Computed values

[PBEsol ΔSCF on r²SCAN geometries] beta-gallium oxide in C2/m, No. 12, Be–Cl complex (Be_Ga–Cl_O), charge 0, on the Ga site with 4 O at 1.84 to 1.87 Å and the O site with 3 Ga at 1.84 to 1.94 Å, atom: Be with 3 O at 1.59 to 1.63 Å and 1 Cl at 2.21 Å, part of the defect (remark: such values missed their lab check, which had only other elements): Be 1s core-level binding energy shift relative to substitutional Be on the Ga site in charge state -1 = 0.52 eV